{"formula": "InGaZnO4", "sg": "P2/m", "case": "Li on Zn's site, with its cations ordered, net spin 2 μB at charge +1 and 1 μB at charge 0", "xc": "HSE", "(+/0) CTL above the VBM [eV]": 0.22, "donor ionization energy (+/0) [eV]": 2.80}